Calculated properties

Within r2SCAN, cadmium cobaltite spinel is found to have a largest spin moment on one atom of 0.000 μB.
trigonal ordered Al₀.₅In₀.₅Sb (P3m1) was studied in PBEsol, where its density equals 5.512 g/cm³, its mean distance to the nearest neighbour equals 2.741 Å, its lattice constant a equals 4.280 Å, its lattice constant c equals 21.95 Å and its mean distance from the Sb site to its first shell of neighbours equals 2.813 Å.
Within PBE+D3(BJ), trigonal ordered InTe₀.₅Se₀.₂₅S₀.₂₅ (P3m1) (-3% biaxial strain in the (0001) plane) is found to have an energy relative to the unstrained cell of 12.28 meV/atom and a mean in-plane stress, positive in tension of -2.209 GPa.
rhombohedral ordered Ge₀.₁₂₅Si₀.₈₇₅ (R3m) was studied in GFN1-xTB (tight binding), where its mean electron mass equals 0.31 m_e.